First-principles data

the gas-phase protolysis SiCl4 + HCOOH → SiCl3OCHO + HCl
functional: transition-state theory with Eckart tunneling on ωB97M-V//ωB97X-D3(BJ)
remark: this method missed its lab check on rates
log10 of the high-pressure-limit rate constant (cm³ molecule⁻¹ s⁻¹) at 100 °C: -25.5
log10 of the high-pressure-limit rate constant (cm³ molecule⁻¹ s⁻¹) at 200 °C: -23.2
log10 of the high-pressure-limit rate constant (cm³ molecule⁻¹ s⁻¹) at 300 °C: -21.7
log10 of the high-pressure-limit rate constant (cm³ molecule⁻¹ s⁻¹) at 400 °C: -20.6

gas-phase ligand exchange Ru(EtCp)2 + AlCl3 → Ru(EtCp)Cl + Al(EtCp)Cl2
functional: transition-state theory with Eckart tunneling on PBE0-D3(BJ)//ωB97X-D3(BJ)
remark: not checked against measurements; in ωB97M-V at 300 °C it's limited by the products' separation, so only an upper bound
log10 of the high-pressure-limit rate constant (cm³ molecule⁻¹ s⁻¹) at 100 °C: -39.5
log10 of the high-pressure-limit rate constant (cm³ molecule⁻¹ s⁻¹) at 200 °C: -32.7
log10 of the high-pressure-limit rate constant (cm³ molecule⁻¹ s⁻¹) at 300 °C: -28.2
log10 of the high-pressure-limit rate constant (cm³ molecule⁻¹ s⁻¹) at 400 °C: -25.1

gas-phase reaction MoOCl4 + Si(OH)2(OSiH3)2 → Mo(OSi(OH)(OSiH3)2)(OH)Cl4, second reactant: a molecular model of a geminal silanol; surface modeled: silica
functional: transition-state theory with Eckart tunneling on PW6B95-D3(BJ)//ωB97X-D3(BJ) (ωB97X-V for some structures)
remark: not checked against measurements
log10 of the high-pressure-limit rate constant (cm³ molecule⁻¹ s⁻¹) at 100 °C: -28.0
log10 of the high-pressure-limit rate constant (cm³ molecule⁻¹ s⁻¹) at 200 °C: -25.6
log10 of the high-pressure-limit rate constant (cm³ molecule⁻¹ s⁻¹) at 300 °C: -24.1
log10 of the high-pressure-limit rate constant (cm³ molecule⁻¹ s⁻¹) at 400 °C: -22.9

IrF5 + HF abstraction channel of the gas-phase H + IrF6 reaction
functional: transition-state theory with Eckart tunneling on PW6B95-D3(BJ)//ωB97X-D3(BJ)
remark: not checked against measurements; spin-contaminated; part of the path wasn't followed, so the barrier may be higher; strong spin-orbit coupling is left out
log10 of the high-pressure-limit rate constant (cm³ molecule⁻¹ s⁻¹) at 100 °C: -9.1
log10 of the high-pressure-limit rate constant (cm³ molecule⁻¹ s⁻¹) at 200 °C: -9.2
log10 of the high-pressure-limit rate constant (cm³ molecule⁻¹ s⁻¹) at 300 °C: -9.3
log10 of the high-pressure-limit rate constant (cm³ molecule⁻¹ s⁻¹) at 400 °C: -9.3

the gas-phase reaction Ru(cyclo[CHCHCHCHN])(EtCp) + SiH(NH2)3 → RuH(cyclo[CHCHCHCHN]) + Si(NH2)3(cyclo[C(CH2CH3)CHCHCHCH]), second reactant: a molecular model of a hydride on nitride; surface modeled: silicon nitride
functional: transition-state theory with Eckart tunneling on PW6B95-D3(BJ)//ωB97X-D3(BJ)
remark: not checked against measurements; in ωB97M-V at 300 °C it's limited by the products' separation, so only an upper bound; another of the model's groups binds in the highest saddle, which may lie too low
log10 of the high-pressure-limit rate constant (cm³ molecule⁻¹ s⁻¹) at 100 °C: -58.3
log10 of the high-pressure-limit rate constant (cm³ molecule⁻¹ s⁻¹) at 200 °C: -47.7
log10 of the high-pressure-limit rate constant (cm³ molecule⁻¹ s⁻¹) at 300 °C: -40.7
log10 of the high-pressure-limit rate constant (cm³ molecule⁻¹ s⁻¹) at 400 °C: -35.8

the gas-phase ligand exchange Sn(CH3)4 + AlH3 → SnH(CH3)3 + AlH2(CH3)
functional: transition-state theory with Eckart tunneling on ωB97M-V//ωB97X-D3(BJ)
remark: not checked against measurements
log10 of the high-pressure-limit rate constant (cm³ molecule⁻¹ s⁻¹) at 100 °C: -17.3
log10 of the high-pressure-limit rate constant (cm³ molecule⁻¹ s⁻¹) at 200 °C: -16.5
log10 of the high-pressure-limit rate constant (cm³ molecule⁻¹ s⁻¹) at 300 °C: -15.9
log10 of the high-pressure-limit rate constant (cm³ molecule⁻¹ s⁻¹) at 400 °C: -15.4

homogeneous gas reaction OsO4 + SiH4 → OsH(O)3(SiH3O) (addition route)
functional: transition-state theory with Eckart tunneling on ωB97M-V//ωB97X-D3(BJ)
remark: not checked against measurements; may be far slower at low pressure
log10 of the high-pressure-limit rate constant (cm³ molecule⁻¹ s⁻¹) at 100 °C: -32.2
log10 of the high-pressure-limit rate constant (cm³ molecule⁻¹ s⁻¹) at 200 °C: -28.0
log10 of the high-pressure-limit rate constant (cm³ molecule⁻¹ s⁻¹) at 300 °C: -25.2
log10 of the high-pressure-limit rate constant (cm³ molecule⁻¹ s⁻¹) at 400 °C: -23.2

gas-phase reaction Si(CH3)2(N(CH3)2)2 + HOSiH2OSiH2OH → Si(CH3)2(N(CH3)2)(OSiH2OSiH2OH) + HN(CH3)2, second reactant: a molecular model of a pair of neighbouring silanols; surface modeled: silica
functional: transition-state theory with Eckart tunneling on PW6B95-D3(BJ)//ωB97X-D3(BJ)
remark: not checked against measurements; a proton relay through the neighboring OH wasn't searched, and can be far lower; part of the path wasn't followed, so the barrier may be higher
log10 of the high-pressure-limit rate constant (cm³ molecule⁻¹ s⁻¹) at 100 °C: -21.2
log10 of the high-pressure-limit rate constant (cm³ molecule⁻¹ s⁻¹) at 200 °C: -20.5
log10 of the high-pressure-limit rate constant (cm³ molecule⁻¹ s⁻¹) at 300 °C: -20.0
log10 of the high-pressure-limit rate constant (cm³ molecule⁻¹ s⁻¹) at 400 °C: -19.6

gas-phase ligand exchange Rh(Me-amd)(CO)2 + BH3 → RhH(CO)2 + BH2N(C(CH3)(NCH3))(CH3), Me-amd: N,N'-dimethylacetamidinate
functional: transition-state theory with Eckart tunneling on ωB97M-V//ωB97X-D3(BJ)
remark: not checked against measurements; in ωB97M-V at 300 °C it's limited by collisions, so only an upper bound; overstated, as the saddle lies below the reactants; the pair may be trapped as a complex
log10 of the high-pressure-limit rate constant (cm³ molecule⁻¹ s⁻¹) at 100 °C: -9.2
log10 of the high-pressure-limit rate constant (cm³ molecule⁻¹ s⁻¹) at 200 °C: -9.2
log10 of the high-pressure-limit rate constant (cm³ molecule⁻¹ s⁻¹) at 300 °C: -9.1
log10 of the high-pressure-limit rate constant (cm³ molecule⁻¹ s⁻¹) at 400 °C: -9.1

gas-phase reaction C6H5NH2 + Si(OH)(OSiH3)3 → H2O + Si(OSiH3)3(NHC6H5), second reactant: a molecular model of a lone silanol; surface modeled: silica
functional: transition-state theory with Eckart tunneling on PW6B95-D3(BJ)//ωB97X-D3(BJ)
remark: not checked against measurements
log10 of the high-pressure-limit rate constant (cm³ molecule⁻¹ s⁻¹) at 100 °C: -33.8
log10 of the high-pressure-limit rate constant (cm³ molecule⁻¹ s⁻¹) at 200 °C: -30.5
log10 of the high-pressure-limit rate constant (cm³ molecule⁻¹ s⁻¹) at 300 °C: -28.2
log10 of the high-pressure-limit rate constant (cm³ molecule⁻¹ s⁻¹) at 400 °C: -26.6

gas-phase protolysis Ru(EtCp)2 + HCl → Ru(EtCp)Cl + EtCpH, EtCpH: 1-ethylcyclopentadiene
functional: transition-state theory with Eckart tunneling on PW6B95-D3(BJ)//ωB97X-D3(BJ)
remark: the same calculation in ωB97M-V missed its lab check on rates
log10 of the high-pressure-limit rate constant (cm³ molecule⁻¹ s⁻¹) at 100 °C: -32.5
log10 of the high-pressure-limit rate constant (cm³ molecule⁻¹ s⁻¹) at 200 °C: -27.6
log10 of the high-pressure-limit rate constant (cm³ molecule⁻¹ s⁻¹) at 300 °C: -25.0
log10 of the high-pressure-limit rate constant (cm³ molecule⁻¹ s⁻¹) at 400 °C: -23.2

SiCl(CH3)3 + BH3 → SiHCl(CH3)2 + BH2CH3 (gas-phase ligand exchange)
functional: transition-state theory with Eckart tunneling on CCSD(T)//ωB97X-D3(BJ)
remark: not checked against measurements
log10 of the high-pressure-limit rate constant (cm³ molecule⁻¹ s⁻¹) at 100 °C: -22.7
log10 of the high-pressure-limit rate constant (cm³ molecule⁻¹ s⁻¹) at 200 °C: -20.8
log10 of the high-pressure-limit rate constant (cm³ molecule⁻¹ s⁻¹) at 300 °C: -19.6
log10 of the high-pressure-limit rate constant (cm³ molecule⁻¹ s⁻¹) at 400 °C: -18.7

Zn(CH3CH)(C2H5) + H2 abstraction channel of the gas-phase H + Zn(C2H5)2 reaction
functional: transition-state theory with Eckart tunneling on r2SCAN-D4//ωB97X-D3(BJ)
log10 of the high-pressure-limit rate constant (cm³ molecule⁻¹ s⁻¹) at 100 °C: -9.9
log10 of the high-pressure-limit rate constant (cm³ molecule⁻¹ s⁻¹) at 200 °C: -9.9
log10 of the high-pressure-limit rate constant (cm³ molecule⁻¹ s⁻¹) at 300 °C: -10.0
log10 of the high-pressure-limit rate constant (cm³ molecule⁻¹ s⁻¹) at 400 °C: -10.0

the gas-phase oxidative addition RhCl(PF3)2 + H2 → RhH2Cl(PF3)2
functional: transition-state theory with Eckart tunneling on PBE0-D3(BJ)//ωB97X-D3(BJ)
remark: the same calculation in ωB97M-V missed its lab check on rates; in ωB97M-V at 300 °C it's limited by collisions, so only an upper bound; overstated, as the saddle lies below the reactants; may be far slower at low pressure
log10 of the high-pressure-limit rate constant (cm³ molecule⁻¹ s⁻¹) at 100 °C: -8.8
log10 of the high-pressure-limit rate constant (cm³ molecule⁻¹ s⁻¹) at 200 °C: -8.9
log10 of the high-pressure-limit rate constant (cm³ molecule⁻¹ s⁻¹) at 300 °C: -9.2
log10 of the high-pressure-limit rate constant (cm³ molecule⁻¹ s⁻¹) at 400 °C: -9.5

the gas-phase ligand exchange IrF6 + Zn(C2H5)2 → Ir(C2H5)F5 + Zn(C2H5)F
functional: transition-state theory with Eckart tunneling on PBE0-D3(BJ)//ωB97X-D3(BJ)
remark: not checked against measurements; in ωB97M-V at 300 °C it's limited by collisions, so only an upper bound; one step's saddle wasn't found in DFT; overstated, as the saddle lies below the reactants; the pair may be trapped as a complex; strong spin-orbit coupling is left out
log10 of the high-pressure-limit rate constant (cm³ molecule⁻¹ s⁻¹) at 100 °C: -9.6
log10 of the high-pressure-limit rate constant (cm³ molecule⁻¹ s⁻¹) at 200 °C: -9.6
log10 of the high-pressure-limit rate constant (cm³ molecule⁻¹ s⁻¹) at 300 °C: -9.5
log10 of the high-pressure-limit rate constant (cm³ molecule⁻¹ s⁻¹) at 400 °C: -9.5

TiBr3 + HBr abstraction channel of the gas-phase H + TiBr4 reaction
functional: transition-state theory with Eckart tunneling on PW6B95-D3(BJ)//ωB97X-D3(BJ)
remark: not checked against measurements
log10 of the high-pressure-limit rate constant (cm³ molecule⁻¹ s⁻¹) at 100 °C: -11.3
log10 of the high-pressure-limit rate constant (cm³ molecule⁻¹ s⁻¹) at 200 °C: -10.9
log10 of the high-pressure-limit rate constant (cm³ molecule⁻¹ s⁻¹) at 300 °C: -10.7
log10 of the high-pressure-limit rate constant (cm³ molecule⁻¹ s⁻¹) at 400 °C: -10.4

gas-phase reaction MoO2Br2 + Si(NH2)(OSiH3)3 → MoO2(NHSi(OSiH3)3)Br + HBr, second reactant: a molecular model of an amino group on oxide; surface modeled: silicon oxynitride
functional: transition-state theory with Eckart tunneling on r2SCAN-D4//ωB97X-D3(BJ)
remark: not checked against measurements; another of the model's groups binds in the highest saddle, which may lie too low
log10 of the high-pressure-limit rate constant (cm³ molecule⁻¹ s⁻¹) at 100 °C: -23.6
log10 of the high-pressure-limit rate constant (cm³ molecule⁻¹ s⁻¹) at 200 °C: -22.4
log10 of the high-pressure-limit rate constant (cm³ molecule⁻¹ s⁻¹) at 300 °C: -21.5
log10 of the high-pressure-limit rate constant (cm³ molecule⁻¹ s⁻¹) at 400 °C: -20.9

gas-phase reaction HfCp2Cl2 + SiF(OH)(OSiH3)2 → Hf(OSiF(OSiH3)2)CpCl2 + CpH, second reactant: a molecular model of a silanol beside a fluoride; surface modeled: silica
functional: transition-state theory with Eckart tunneling on PBE0-D3(BJ)//ωB97X-D3(BJ)
remark: not checked against measurements
log10 of the high-pressure-limit rate constant (cm³ molecule⁻¹ s⁻¹) at 100 °C: -22.8
log10 of the high-pressure-limit rate constant (cm³ molecule⁻¹ s⁻¹) at 200 °C: -21.7
log10 of the high-pressure-limit rate constant (cm³ molecule⁻¹ s⁻¹) at 300 °C: -21.0
log10 of the high-pressure-limit rate constant (cm³ molecule⁻¹ s⁻¹) at 400 °C: -20.5

insertion channel of the gas-phase SiCl2 + SnCl4 reaction leading to Sn(SiCl3)Cl3
functional: transition-state theory with Eckart tunneling on PW6B95-D3(BJ)//ωB97X-D3(BJ)
remark: the same calculation in ωB97M-V missed its lab check on rates; overstated, as the saddle lies below the reactants; may be far slower at low pressure
log10 of the high-pressure-limit rate constant (cm³ molecule⁻¹ s⁻¹) at 100 °C: -13.5
log10 of the high-pressure-limit rate constant (cm³ molecule⁻¹ s⁻¹) at 200 °C: -13.7
log10 of the high-pressure-limit rate constant (cm³ molecule⁻¹ s⁻¹) at 300 °C: -13.9
log10 of the high-pressure-limit rate constant (cm³ molecule⁻¹ s⁻¹) at 400 °C: -14.0

the gas-phase ligand exchange MoH2Cp2 + BCl3 → MoHCp2Cl + BHCl2
functional: transition-state theory with Eckart tunneling on ωB97M-V//ωB97X-D3(BJ)
remark: not checked against measurements
log10 of the high-pressure-limit rate constant (cm³ molecule⁻¹ s⁻¹) at 100 °C: -20.6
log10 of the high-pressure-limit rate constant (cm³ molecule⁻¹ s⁻¹) at 200 °C: -19.5
log10 of the high-pressure-limit rate constant (cm³ molecule⁻¹ s⁻¹) at 300 °C: -18.8
log10 of the high-pressure-limit rate constant (cm³ molecule⁻¹ s⁻¹) at 400 °C: -18.2

oxidative addition Ir(CH2CHCH2)(CO)2(g) + SiH2Cl2(g) → Ir(CH2CHCH2)(SiH2Cl)Cl(CO)2(g)
functional: transition-state theory with Eckart tunneling on PBE0-D3(BJ)//ωB97X-D3(BJ)
remark: the same calculation in ωB97M-V missed its lab check on rates; may be far slower at low pressure
log10 of the high-pressure-limit rate constant (cm³ molecule⁻¹ s⁻¹) at 100 °C: -23.9
log10 of the high-pressure-limit rate constant (cm³ molecule⁻¹ s⁻¹) at 200 °C: -22.1
log10 of the high-pressure-limit rate constant (cm³ molecule⁻¹ s⁻¹) at 300 °C: -21.0
log10 of the high-pressure-limit rate constant (cm³ molecule⁻¹ s⁻¹) at 400 °C: -20.1

BCl3 + BH3 → BHCl2 + BH2Cl (gas-phase ligand exchange)
functional: transition-state theory with Eckart tunneling on PW6B95-D3(BJ)//ωB97X-D3(BJ)
remark: not checked against measurements; overstated, as the saddle lies below the reactants
log10 of the high-pressure-limit rate constant (cm³ molecule⁻¹ s⁻¹) at 100 °C: -11.7
log10 of the high-pressure-limit rate constant (cm³ molecule⁻¹ s⁻¹) at 200 °C: -11.9
log10 of the high-pressure-limit rate constant (cm³ molecule⁻¹ s⁻¹) at 300 °C: -12.0
log10 of the high-pressure-limit rate constant (cm³ molecule⁻¹ s⁻¹) at 400 °C: -12.1

gas-phase reaction Hf(N(CH3)2)4 + SiH3NHSiH3 → Hf(N(SiH3)2)(N(CH3)2)3 + HN(CH3)2, second reactant: a molecular model of an imide bridge; surface modeled: silicon nitride
functional: transition-state theory with Eckart tunneling on ωB97M-V//ωB97X-D3(BJ)
remark: not checked against measurements; overstated, as the saddle lies below the reactants
log10 of the high-pressure-limit rate constant (cm³ molecule⁻¹ s⁻¹) at 100 °C: -15.9
log10 of the high-pressure-limit rate constant (cm³ molecule⁻¹ s⁻¹) at 200 °C: -16.0
log10 of the high-pressure-limit rate constant (cm³ molecule⁻¹ s⁻¹) at 300 °C: -16.0
log10 of the high-pressure-limit rate constant (cm³ molecule⁻¹ s⁻¹) at 400 °C: -15.9

gas-phase oxidative addition MoCp(CO)(NO) + SiH2Cl2 → Mo(SiH2Cl)CpCl(CO)(NO)
functional: transition-state theory with Eckart tunneling on r2SCAN-D4//ωB97X-D3(BJ) (ωB97X-V for some structures)
remark: the same calculation in ωB97M-V missed its lab check on rates; overstated, as the saddle lies below the reactants; may be far slower at low pressure
log10 of the high-pressure-limit rate constant (cm³ molecule⁻¹ s⁻¹) at 100 °C: -9.6
log10 of the high-pressure-limit rate constant (cm³ molecule⁻¹ s⁻¹) at 200 °C: -9.7
log10 of the high-pressure-limit rate constant (cm³ molecule⁻¹ s⁻¹) at 300 °C: -10.3
log10 of the high-pressure-limit rate constant (cm³ molecule⁻¹ s⁻¹) at 400 °C: -11.1